First-principles data

formula & space group & method & remark & magnetic moment per atom [μB per atom] \\
\hline
CsTmCdTe3 & Cmcm & r2SCAN+rVV10 & 4f moments left out & 0.00 \\